ThCr2Si2-type As₂Rh₂Sr, As-site Sb (Sb(As)), site fraction 1/10 by PBEsol => density of states within about 0.4 eV of the Fermi level 0.688 states/eV per atom